Simulation summary

- bare Pd(111), O atom (in C5MoO5; bonded to C; O-C 1.14 Å) of reacted Mo(CO)6 (split into C5MoO5 (on Pd) and CO (on Pd)), coverage 0.95 per nm²: RPBE ΔSCF on r2SCAN+rVV10 geometries (remark: its lab check passed, but had no case like this; other products may be lower; a charge-transfer final state, so the main line may lie higher) core-level O 1s binding energy (from the Fermi level, calibrated to one measured line) 532.14 eV
- fluorinated (1̄11) surface of monoclinic HfO₂ with 18.3 F atoms per nm², Xe atom (bonded to 2 F) of intact adsorbed XeF2, areal coverage of 0.76 per square nanometer: PBEsol ΔSCF on r2SCAN+rVV10 geometries (remark: not checked against measurements; the surface is metastable, as it has a lower form; a bond of the surface opens; less sure, as electrons probably drifted into a level that the hole pulls down) core-level Xe 3d5/2 binding-energy shift (relative to Xe bonded to 2 F in gaseous XeF2) -0.06 eV
- a-In–Ga–Zn–O with cation ratio In:Ga:Zn = 1:1:4, Zn atom (bonded to 4 O and 1 H; to 4 O without the defect; 2.22 Å from the defect) at interstitial H (charge -1; as H on metal; nearest metals Zn at 1.8 Å, Ga at 1.8 Å, Zn at 2.2 Å, Zn at 2.5 Å and Zn at 2.7 Å): HSE06 on r2SCAN geometries (remark: such values missed their lab check; a learned potential made the glass; usually not the lowest form at this charge) quadrupole coupling C_Q of ⁶⁷Zn -11.2 MHz
- bare AlN(101̄0) surface, C atom (in C4F3; bonded to 2 C, and to N of the surface) of reacted hexafluorobutadiene (split into 3 × F (on Al) and C4F3 (on Al and N)), areal coverage of 1.08 per square nanometer: HSE06 ΔSCF on r2SCAN+rVV10 geometries (remark: not checked against measurements; other products may be lower; less sure, as electrons probably drifted into a level that the hole pulls down) core-level C 1s binding-energy shift (relative to C bonded to 2 C and F in gaseous C4F6) -2.70 eV
- [Hf(H₂PO₄)₂(H₂O)₆]2+ (solvent: water), dodecahedral, singlet, ligand bound by 2 phosphoryl O, protonated at phosphoryl O ×4; ligand, in any protonation state: phosphate: ωB97M-V/SMD//B3LYP-D4 with no outer waters HOMO energy -11.064 eV, LUMO energy (may be a diffuse state) 0.275 eV, continuum solvation energy -1159.5 kJ/mol, dipole moment (about the center of mass) 37.48 D
- dissociation of adsorbed SiH₃Cl into adsorbed SiH₂Cl and adsorbed H on the Si-terminated (011) surface of IrSi (b < a < c setting) precovered with 19.1 Ir per nm², surface cell area 1.57 nm²: r2SCAN+rVV10//rev-vdW-DF2 (remark: the same calculation in rev-vdW-DF2 missed its lab check on clean surfaces' barriers; the saddle is mainly another motion than the bond's breaking) energy of the transition state relative to the gas-phase reactant -0.63 eV
- one adsorbed Co atom on an Nb(100) substrate: transition-state theory on PBEsol with r2SCAN+rVV10's prefactor (remark: the same calculation in r2SCAN+rVV10 missed its lab check on barriers; the prefactor is assumed, and may be tenfold off) rate per path of exchange with a surface atom (25 °C) 5e-10 s⁻¹, rate per path of exchange with a surface atom (100 °C) 1.2e-05 s⁻¹, rate per path of exchange with a surface atom (250 °C) 1.2 s⁻¹, rate per path of exchange with a surface atom (400 °C) 690 s⁻¹
- clean Si₀.₇₅Ge₀.₂₅(001)-(2×1) surface, band of the Si-H stretch of SiH bonded to three Si (one mode per cell) at the reacting site after the step PH3(g) → PH2* + H* (at the two atoms of one dimer (bare Si and bare Si)), cell area 2.4 nm²: r2SCAN+rVV10 (remark: not checked against measurements; the product may have lower forms) infrared intensity (per cell, field normal to the surface) 12 km/mol
- clean W(110), band of the antisymmetric C-H stretch of CH2 bonded to C and Ru (2 modes per cell) at the reacting site after the step Ru(dmbd)(CO)3 → Ru(dmbd)(CO)2* + CO* (dmbd = 2,3-dimethylbutadiene), cell area 1.1 nm²: DFT (PBEsol) (remark: such values missed their lab check in r2SCAN+rVV10; the product may have lower forms) harmonic wavenumber (intensity-weighted mean) 3124 cm-1
- bare 4H-SiC(11-20), C atom (in C2H5; bonded to 3 H and C) of reacted ZnEt2 (split into C2H5Zn (on C and Si) and C2H5 (on Si)), coverage 0.93 per nm²: r2SCAN+rVV10 (remark: other products may be lower) shortest bond length C-H 1.09 Å, longest bond length C-H 1.10 Å, bond length C-C 1.53 Å, height above the adsorbate-free surface's top heavy atom 2.8 Å
- gaseous PtF4, name: platinum tetrafluoride: G0W0@ωB97X-D3(BJ)//ωB97X-D3(BJ) (remark: not checked against measurements) binding energy of occupied level 25 (counted from the highest, with levels of like energy grouped) 38.5 eV
- tetragonal (P42/nmc) ZrO₂ with Se on 3.12% of the anion sites, σ = 0, Zr₃₂O₆₂Se₂ supercell: r2SCAN+rVV10 (remark: the tetragonal cell is distorted, and is tetragonal only on average) mean Bader charge of Zr 2.66 e, mean Bader charge of O -1.34 e, mean Bader charge of Se -1.01 e